Simulation summary

Formula; Space group; Method; D(E) averaged from about 0.4 eV below to about 0.4 eV above EF [states/eV per atom]
HfFeB4; Cmmm; GAM; 0.351